{"compound": "Li1 P2", "space_group": "P2_1/c, monoclinic", "method": "r2SCAN shifted to the HSE06 gap", "long-wavelength refractive index": 2.74, "high-frequency dielectric constant": 7.52, "refractive index at 589 nm": 3.04, "Δn(λ → ∞)": 0.176, "double refraction for 589 nm light": 0.283, "optical absorption edge at 1 μm⁻¹ (direct transitions only) [eV]": 2.35}
{"compound": "In2 Sr1", "space_group": "P6_3/mmc, hexagonal", "method": "r²SCAN", "formation energy from the elements [eV per atom]": -0.62}
{"compound": "Ca1 Ir1 Sb2", "space_group": "P4/nmm, tetragonal", "method": "r²SCAN", "⟨q_Bader⟩(Ca) [e]": 1.39, "⟨q_Bader⟩(Ir) [e]": -0.89, "⟨q_Bader⟩(Sb) [e]": -0.25}
{"compound": "Cr1 Ni1 O8 P2", "space_group": "P1, triclinic", "method": "r2SCAN+U", "me* at 9° from a [mₑ]": 9.4, "conduction-band effective mass at 14° from [01−1] [mₑ]": 20, "conduction-band effective mass at 14° from [1−1−1] [mₑ]": 28}
{"compound": "I6 Li2 Pd1", "space_group": "P-31m, trigonal", "method": "r2SCAN+rVV10", "cell volume per atom [Å3/atom]": 32.3}
{"compound": "Ba2 Fe1 O5 Sc1", "space_group": "Cmc2_1, orthorhombic", "method": "r2SCAN+U", "energy above hull (E_hull) [meV per atom]": 93, "density ρ [g/cm3]": 5.38}
{"compound": "Cr5 O9", "space_group": "P-1, triclinic", "method": "r2SCAN+U", "Cr 3d orbital occupancy per atom": 4.0, "occupied Cr 3d band center relative to the Fermi level [eV]": -3.27, "O 2p orbital occupancy per atom": 4.9, "occupied O 2p band center relative to the Fermi level [eV]": -4.12}
{"compound": "Bi3 Pd2 Sr3", "space_group": "Cmcm, orthorhombic", "method": "r2SCAN+rVV10", "CIE 1976 lightness": 69, "a* (CIELAB colour)": 6, "CIELAB yellow-blue coordinate b*": -4, "chroma in the CIE L*a*b* colour space": 7}